Q: What does DFT (r2SCAN) give for Au<sub>4</sub>RbCs<sub>3</sub>O<sub>4</sub> (Imm2)?
A: The electron effective mass m* is 0.33 m_0.

Q: What does hybrid DFT (HSE06) give for Ca<sub>2</sub>Sr<sub>3</sub>Ba<sub>4</sub>(100) (C2/m) (film thickness 9.0 Å) (remark: doubtful: it includes the strain energy of another functional's geometry)?
A: The specific surface energy is 0.38 J/m^2.

Q: What does hybrid DFT (HSE06) give for BaCaTiSe4 (P21/m)?
A: The calculated band gap is 2.50 eV.

Q: What does BEEF-vdW give for Ga<sub>Si</sub> in Al<sub>3</sub>Ca<sub>4</sub>Si (Pmm2) (sublattice concentration 1/4)?
A: The substitution energy is 0.14 eV.

Task: estimate the r2SCAN+SOC result for the Pd2SrBaP2 (11-20) surface (P-3m1, No. 164) (6.2 Å film).
Answer: WF 3.02 eV

Q: What does DFT (r2SCAN) give for Ga<sub>2</sub>MoTi<sub>3</sub>(110) (P4/mmm) (film thickness 11.3 Å)?
A: The density of states within about 0.2 eV of the Fermi energy is 0.836 states/eV per atom.

Q: What does DFT (PBEsol) give for neutral Hf<sub>Ir</sub> in PdIrHfSc (F-43m) (32-atom cell, chemical potentials of the pure elements)?
A: The E<sub>form</sub> is 3.13 eV.

Task: estimate the hybrid DFT (HSE06) result for Ni<sub>3</sub>PtGeSi<sub>3</sub> (R3).
Answer: density of states within about 0.4 eV of the Fermi energy 0.271 states/eV per atom

Q: What does DFT (r2SCAN) give for Mo<sub>2</sub>WTa<sub>3</sub>(100) (Cmmm) (film thickness 4.6 Å)?
A: The WF is 4.72 eV.

Q: What does HISS give for Si<sub>O</sub> (next to 1 Ni) in NiBa<sub>3</sub>O<sub>4</sub> (R-3c) (Si doping level: 6.25%)?
A: The calculated maximum gap around the Fermi energy is 1.768 eV, the calculated E<sub>gap</sub> (HOMO-LUMO) is 1.768 eV, the cell spin magnetic moment is 8 μB and the maximum spin magnetic moment on a single atom is 1.575 μB.

Q: What does DFT-LDA give for Al<sub>Zn</sub> (site 2 of 4) in Zn<sub>4</sub>Hg<sub>3</sub>CdS<sub>8</sub> (P3m1) (sublattice concentration 1/12)?
A: The calculated E<sub>gap</sub> (HOMO-LUMO) is 0.000 eV.

Q: What does r2SCAN+rVV10 give for neutral V<sub>Sc</sub> (14-fold site) in Al<sub>3</sub>Sc<sub>9</sub>N<sub>2</sub> (P-3m1) (28-atom cell, chemical potentials of the pure elements) (remark: doubtful: it includes the strain energy of another functional's geometry)?
A: The E<sub>form</sub> is 2.69 eV.

Q: What does DFT (PBEsol) give for neutral V<sub>C</sub> (next to 1 Mo, 1 Nb and 4 Ti) in MoNbTi<sub>6</sub>C<sub>4</sub> (R3m) (24-atom cell, chemical potentials of the pure elements)?
A: The E<sub>form</sub> is 2.57 eV.

Task: estimate the hybrid DFT (HSE06) result for neutral Li<sub>i</sub> in CuCaO<sub>2</sub> (P4/mmm) (32 atoms per supercell).
Answer: density of states within about 0.4 eV of the Fermi energy 0.120 states/eV per atom

Q: What does BEEF-vdW give for NiC<sub>2</sub>N<sub>2</sub>SeS (Cm)?
A: The mean atomic volume is 18.3 Å^3/atom.

Q: What does hybrid DFT (HSE06) give for the (10-10) surface of AuIn (P63/mmc) (7.4 Å film) (remark: doubtful)?
A: The density of states within about 0.2 eV of the Fermi energy is 0.397 states/eV per atom.

Task: estimate the WC result for the (100) surface of MnZn2N3 (Cmc21) (4.7 Å film) (remark: not the ground state; doubtful: it includes the strain energy of another functional's geometry).
Answer: specific surface energy 1.37 J/m^2

Task: estimate the DFT (r2SCAN) result for a (11-20)-cut slab of Sn<sub>4</sub>CuCo (parent-cubic {110} orientation, thickness of about 9 Å, with replacement of the outermost tin by silver) (remark: doubtful).
Answer: density of states within about 0.2 eV of the Fermi energy 0.485 states/eV per atom, spin polarisation near the Fermi level -5.52 % and maximum spin magnetic moment on a single atom 1.924 μB

Q: What does DFT (r2SCAN) give for Cu3NiTeSe3 (R3m)?
A: The transverse elastic wave velocity in the polycrystal is 1.493 km s⁻¹ and the Debye temperature Θ<sub>D</sub> from the average sound velocity is 179.6 K.

Q: What does DFT (r2SCAN) give for CuNiSb<sub>2</sub> (P-3m1)?
A: The formation energy is -0.14 eV atom⁻¹.

Q: What does DFT (r2SCAN) give for Al<sub>3</sub>Ir<sub>2</sub>La (P6/mmm)?
A: The density of states within about 0.4 eV of the Fermi energy is 0.538 states/eV per atom.

Q: What does r2SCAN+rVV10+SOC give for neutral V<sub>Ti</sub> (next to 10 Al and 2 Ti) in Al<sub>6</sub>Pt<sub>2</sub>TaTi<sub>3</sub> (Imm2) (24 atoms per supercell) (remark: doubtful: the average over energy may be far from the value at the Fermi level itself, and can even change the other way)?
A: The density of states within about 0.4 eV of the Fermi energy is 0.632 states/eV per atom.

Q: What does PET-OMat-S (machine-learned potential) give for Ir<sub>Pt</sub> (site 4 of 4) in Pt<sub>5</sub>Fe<sub>3</sub> (P2/m) (sublattice concentration 1/20)?
A: The substitution energy is 0.47 eV.

Q: What does DFT (PBEsol) give for neutral Os<sub>Sb</sub> in OsNbSb (F-43m) (24-atom cell, chemical potentials of the pure elements)?
A: The E<sub>form</sub> is 3.61 eV.

Task: estimate the hybrid DFT (HSE06) result for TaGaO<sub>4</sub>(010) (Pnc2) (film thickness 11.6 Å).
Answer: IP 9.02 eV

Task: estimate the hybrid DFT (HSE06) result for Y<sub>3</sub>GeTe<sub>2</sub> (C2/m).
Answer: density of states within about 0.4 eV of the Fermi energy 0.286 states/eV per atom

Task: estimate the hybrid DFT (HSE06) result for GaNi<sub>2</sub>Y<sub>2</sub>(010) (Immm) (film thickness 5.3 Å) (remark: doubtful: it includes the strain energy of another functional's geometry).
Answer: specific surface energy 1.39 J/m^2

Q: What does PET-OMat-S (machine-learned potential) give for SnBa<sub>4</sub>S<sub>5</sub> (I4/m)?
A: The second-order elastic constant C<sub>44</sub> is 17.42 GPa, the largest normal-mode wavenumber at the simulation cell's Brillouin-zone center is 205.0 cm^-1, the ν<sub>H</sub> is 0.257, the isotropic aggregate V<sub>P</sub> is 4.161 km s⁻¹, the transverse elastic wave velocity in the polycrystal is 2.378 km s⁻¹ and the Debye temperature Θ<sub>D</sub> from the average sound velocity is 247.8 K.

Q: What does PBEsol+DMFT give for the (11-20) surface of Ni3Fe (R-3m) (3.7 Å film)?
A: The max. long-lived d moment (PM state) is 2.744 μB and the highest instantaneous on-site magnetic moment of the d electrons is 2.898 μB.

Q: What does LDA+U give for CuSrLiF<sub>6</sub> (P312)?
A: The maximum spin magnetic moment on a single atom is 1.111 μB.

Task: estimate the MACE-MPA-0+D3(BJ) (machine-learned potential) result for Y2STeSe (Cm).
Answer: formation energy -1.75 eV atom⁻¹

Task: estimate the hybrid DFT (HSE06) result for MoGe<sub>2</sub>(0001) (P6<sub>2</sub>22) (film thickness 9.0 Å).
Answer: WF 4.18 eV